Simulation summary

| formula | space group | case | theory | remark | result |
|---|---|---|---|---|---|
| a-InGaO (In:Ga = 2:1) | - | O atom (bonded to 1 In and 2 Ga; 2.85 Å from the defect) at an O vacancy (charge +2; the missing O was bonded to 1 In and 2 Ga; nearest metals Ga at 2.6 Å, In at 2.7 Å, In at 2.9 Å, Ga at 2.9 Å and Ga at 3.5 Å) | LAK on r2SCAN geometries | such values missed their lab check; a learned potential made the glass; includes a lasting rearrangement of the glass | ¹⁷O quadrupolar coupling constant C_Q 5.35 MHz |
| fluorinated β-Ga2O3(010), with 2.9 terminal F and 8.7 bridging F per nm² | - | surface Ga atom (bonded to 2 O and 2 F, and to 2 Cl of the adsorbate; 0.9 Å below the adsorbate-free surface's top heavy atom) beside reacted HfCl4 (split into Cl3Hf (on F and Ga) and Cl (on Ga)), coverage 0.73 per nm² | r2SCAN ΔSCF on r2SCAN+rVV10 geometries | its lab check passed, but had no case like this; the surface is metastable, as it has a lower form; its calibration, in a metal, may not carry over; other products may be lower | Ga 2p3/2 core ionization energy (relative to the vacuum level of the surface with no adsorbate, calibrated using one experimental peak) 1125.38 eV |
| dimerized Si(100) slab (2×1 reconstruction, one terminal H per dimer atom) | - | band of the C-H stretch of CH bonded to two C (2 modes per cell) at the reacting site after the step Si-H* + Ir(acac)3 → Si-Ir(acac)2* + Hacac, 1.2 nm² cell | rev-vdW-DF2 | the product may have lower forms | intensity-weighted mean harmonic frequency 3095 cm⁻¹ |
| tetragonal TiAlN2 | #141 | osmium interstitial, an ordered alloy | PBEsol on r2SCAN geometries | not checked against measurements | dissolution energy of Os, referenced to bulk Os 10.41 eV |